* ZrTiVN$_{3}$ (P-3m1, trigonal), P-3m1 configuration, 33% heteroatomic pairs: r2SCAN meta-GGA ρ 6.375 g/cm³, mean nearest-neighbour (NN) spacing 2.140 Å, unit-cell parameter a 3.066 Å, c-axis length 14.85 Å
* Bi4S2SeTe3 (Imm2): r2SCAN meta-GGA ρ 7.265 g/cm³, mean nearest-neighbour (NN) spacing 2.921 Å, unit-cell parameter a 4.362 Å, b lattice parameter 6.095 Å, c-axis length 23.42 Å, first-shell ⟨d⟩ at the Bi site 3.090 Å
* Nb$_{2}$W$_{3}$ (R-3m, rhombohedral): r2SCAN meta-GGA ρ 14.75 g/cm³, mean nearest-neighbour (NN) spacing 2.777 Å, unit-cell parameter a 4.540 Å, c-axis length 13.95 Å, average of the 8 shortest interatomic distances from the Nb site 2.785 Å
* PdPtB (Fdd2, orthorhombic): r2SCAN meta-GGA ρ 13.38 g/cm³, mean nearest-neighbour (NN) spacing 2.108 Å, unit-cell parameter a 8.957 Å, b lattice parameter 10.84 Å, c-axis length 6.385 Å
* Yb$_{2}$PdAuSb$_{2}$ (P-4m2, tetragonal): DFT (PBEsol) ρ 10.38 g/cm³, unit-cell parameter a 4.649 Å, c-axis length 6.613 Å, average of the 8 shortest interatomic distances from the Au site 2.878 Å
* C2H6Br5SeTa (Cmc21): r²SCAN+D3(BJ) ρ 3.851 g/cm³, mean nearest-neighbour (NN) spacing 1.698 Å, unit-cell parameter a 8.458 Å, b lattice parameter 12.28 Å, c-axis length 11.45 Å, first-shell ⟨d⟩ at the Br site 2.478 Å
* Ge$_{2}$STe (Pmc2$_{1}$, orthorhombic): DFT (PBEsol) ρ 4.360 g/cm³, mean nearest-neighbour (NN) spacing 2.526 Å, unit-cell parameter a 3.822 Å, b lattice parameter 10.30 Å, c-axis length 5.897 Å, average of the 4 shortest interatomic distances from the Ge site 2.779 Å
* Ag$_{2}$O (silver oxide) (Pnma, orthorhombic): r2SCAN meta-GGA ρ 8.886 g/cm³, mean nearest-neighbour (NN) spacing 2.313 Å, unit-cell parameter a 6.986 Å, b lattice parameter 3.076 Å, c-axis length 8.061 Å, first-shell ⟨d⟩ at the Ag site 2.455 Å; vs lab value: Ag2O (cubic, Pn-3m): density = 7.22 g/cm³ (298 K)
* Heusler Co$_{2}$MnGa, -2.4% [110] uniaxial strain: DFT (PBEsol) ρ 9.090 g/cm³, mean nearest-neighbour (NN) spacing 2.417 Å, shortest Ga–neighbor distance in the first coordination shell 2.419 Å, longest Ga–neighbour distance in the first coordination sphere 2.447 Å, average Poisson strain 0.802 %
* In$_{7}$PBi$_{4}$Sb$_{2}$ (R3m, rhombohedral): DFT (PBEsol) ρ 6.474 g/cm³, mean nearest-neighbour (NN) spacing 2.800 Å, unit-cell parameter a 4.625 Å, c-axis length 79.52 Å, average of the 4 shortest interatomic distances from the Bi site 2.878 Å
* CaV$_{7}$O$_{12}$ (Im-3, cubic): DFT (PBEsol) ρ 4.897 g/cm³, mean nearest-neighbour (NN) spacing 1.987 Å, unit-cell parameter a 7.363 Å, first-shell ⟨d⟩ at the V site 1.954 Å
* A15 niobium-tin, +1.6% [001] uniaxial strain: r2SCAN meta-GGA ρ 8.821 g/cm³, mean nearest-neighbour (NN) spacing 2.692 Å, shortest Sn–neighbor distance in the first coordination shell 2.959 Å, longest Sn–neighbour distance in the first coordination sphere 2.983 Å, average Poisson strain -0.654 %; vs lab value: unstrained Nb3Sn (Pm-3n): density = 8.92 g/cm³
* Ca$_{4}$Au$_{4}$AlCd (Pmmm, orthorhombic): r2SCAN meta-GGA ρ 7.551 g/cm³, mean nearest-neighbour (NN) spacing 2.893 Å, unit-cell parameter a 4.318 Å, b lattice parameter 6.261 Å, c-axis length 8.848 Å, first-shell ⟨d⟩ at the Au site 2.985 Å
* Ba$_{2}$NiO$_{2}$F$_{2}$ (I4/mmm, tetragonal): r2SCAN meta-GGA ρ 5.780 g/cm³, mean nearest-neighbour (NN) spacing 2.356 Å, unit-cell parameter a 4.024 Å, c-axis length 14.31 Å, average of the 4 shortest interatomic distances from the Ni site 2.012 Å
* CrFePt2 intermetallic (No. 51): DFT (PBEsol) (remark: doubtful) ρ 15.73 g/cm³, mean nearest-neighbour (NN) spacing 2.611 Å
* Cd$_{3}$Pb$_{4}$S$_{3}$Se$_{4}$ (R3m, rhombohedral): DFT (PBEsol) ρ 7.652 g/cm³, mean nearest-neighbour (NN) spacing 2.866 Å, unit-cell parameter a 4.102 Å, c-axis length 70.52 Å, average of the 6 shortest interatomic distances from the Cd site 2.787 Å